α-Al2O3 (R-3c), Hf-Hf pair (Hf_Al–Hf_Al), in its lowest form at each charge; HSE06 (remark: not checked against measurements); trace of the relaxation volume tensor for q = +1, E_F at the VBM 21.2 Å3; V_rel (q = +1, E_F = CBM) 29.4 Å3
GaN, Ga-B pair (Ga_i–B_Ga), in its lowest form at each charge; HSE06 (remark: not checked against measurements); trace of the relaxation volume tensor for q = +1, E_F at the VBM 14.1 Å3; V_rel (q = +1, E_F = CBM) 20.2 Å3; slope of defect formation energy vs. (001) biaxial tensile strain, charge state +1, Fermi level at VBM -337 meV/%; minimum ∂E_form/∂ε over orientations, uniaxial tension along [100] with lateral relaxation, charge state +1, Fermi level at E_v -144 meV/%; maximum strain derivative of the defect formation energy over orientations, uniaxial tension along [100], charge state +1, Fermi level at the VBM -55 meV/%
m-HfO2, Sr-Ba pair (Sr_Hf–Ba_Hf), in its lowest form at each charge; r2SCAN (remark: the pair may not be bound; not checked against measurements); trace of the relaxation volume tensor for q = -4, E_F at the VBM 22.4 Å3; V_rel (q = -4, E_F = CBM) 18.9 Å3; slope of defect formation energy vs. (001) biaxial tensile strain, charge state -4, Fermi level at VBM -711 meV/%; formation energy change per unit tensile strain under [100] uniaxial stress, q = -4, E_F at the valence band maximum -230 meV/%